First-principles data

Q: What does DFT-r2SCAN give for Pb2CGe in R3m, no. 160 (ε_[0001] = +1.5%, uniaxial)?
A: The average lateral strain is -0.354 %.

Q: What does DFT-r2SCAN give for Sc4BiS3 in I4/mmm, no. 139 (ε_[110] = +2%, uniaxial)?
A: The average lateral strain is -0.587 %.

Task: estimate the DFT-HSE06 result for ZnIn2GeO6 in R3 (-2.4% uniaxial strain along [0001]).
Answer: average lateral strain 0.416 %

Q: What does DFT-r2SCAN give for YPd6Sb in P4/mmm, no. 123 (ε_[001] = +1.2%, uniaxial)?
A: The average lateral strain is -0.429 %.

Q: What does r2SCAN+rVV10 give for SnGe3Se2Te2 in R3m, no. 160 (ε_[1-100] = -0.75%, uniaxial)?
A: The average lateral strain is 0.278 %.

Task: estimate the DFT-r2SCAN result for Ru2NiAl2 in I4mm (+1.2% uniaxial strain along [001]).
Answer: average lateral strain -0.436 %

Q: What does DFT-PBEsol give for Ag2ClI in P3m1, no. 156 (ε_[11-20] = +0.5%, uniaxial)?
A: The average lateral strain is -0.217 %.

Q: What does DFT-r2SCAN give for RuCo2Ni2Si10 in R3m (-1.2% uniaxial strain along [0001])?
A: The average lateral strain is 0.427 %.